Calculated properties

Sr3Mn2O6 (R-3c) was studied in HSE06, where its ion-clamped dielectric constant equals 4.20, its index of refraction (n) equals 2.05, its n_max − n_min equals 0.152, its normal-incidence reflectance below the band gap equals 0.118 and its electronic polarizability equals 18.0 Å³ per formula unit.
Within r2SCAN and r2SCAN+rVV10, BaAsS3 (P2_1/c) is found to have an ion-clamped dielectric constant of 4.95, a vibrational part of the static dielectric constant of 3.86, an index of refraction (n) of 2.23, a n_max − n_min of 0.046, a normal-incidence reflectance below the band gap of 0.144 and an electronic polarizability of 18.4 Å³ per formula unit.